Simulation summary

## Nb2Ga3Pd3 (C222)
DFT-LDA results
remark: doubtful: it includes the strain energy of another functional's geometry
energy of mixing from NbPd3 and NbGa3 in the I4/mmm structure: 91.31 meV/atom